At the DFT (r2SCAN) level, an O atom (bonded to 1 In, 1 Ga and 2 Zn; 3.31 Å from the defect) at an O vacancy holding one H (charge +1; as H on metal; the missing O was bonded to 1 In and 2 Ga; nearest metals In at 2.0 Å, Ga at 2.7 Å, Ga at 2.9 Å, Zn at 3.2 Å and Zn at 3.3 Å) in low-density amorphous InGaZnO₄ (4.75 g/cm³) (remark: such values missed their lab check; a learned potential made the glass; includes a lasting rearrangement of the glass) shows a C_Q(¹⁷O) of -2.21 MHz and an asymmetry parameter η of the electric field gradient tensor of 0.63.